Within r²SCAN ΔSCF on r²SCAN+rVV10 geometries, a C atom (bonded to 3 H and N; one of 2 alike) of intact adsorbed 1,3-dimethylimidazol-2-ylidene on hydroxylated anatase TiO2(001) slab with 4.7 terminally bound OH per nm² of surface (adsorbed at an areal density of 0.78/nm²) (remark: not checked against measurements; the real surface's full reconstruction is left out; at best metastable, as a reacted form is lower) is found to have a core-level C 1s binding-energy shift (relative to C bonded to 3 H and N in gaseous IMe) of -0.35 eV, an initial-state part of the C 1s shift (relative to C bonded to 3 H and N in gaseous IMe) of 0.94 eV and a final-state (screening) part of the C 1s shift (relative to C bonded to 3 H and N in gaseous IMe) of -1.29 eV.